{"compound": "Zr2PoO6", "space_group": "P-31m", "method": "r2SCAN", "calculated least direct gap [eV]": 3.34}
{"compound": "As₄GeS₄", "space_group": "I4₁/a", "method": "HSE06", "calculated least direct gap [eV]": 2.41}
{"compound": "Mg2TiS4", "space_group": "Cmm2", "method": "HSE06", "calculated least direct gap [eV]": 1.85, "density [g/cm³]": 2.76}
{"compound": "NaBiTe2", "space_group": "R-3m", "method": "HSE06", "calculated least direct gap [eV]": 1.88}